DFT results

isolated W adatom at the A-type step (square microfacet) of Re(0001) by transition-state theory on RPBE with r2SCAN+rVV10's prefactor (remark: the same calculation in r2SCAN+rVV10 missed its lab check on barriers) => interlayer mass-transport rate per path, hopping mechanism, downward, at 25 °C 4.2e-11 s⁻¹, interlayer mass-transport rate per path, hopping mechanism, downward, at 100 °C 1.7e-06 s⁻¹, interlayer mass-transport rate per path, hopping mechanism, downward, at 250 °C 0.29 s⁻¹, interlayer mass-transport rate per path, hopping mechanism, downward, at 400 °C 230 s⁻¹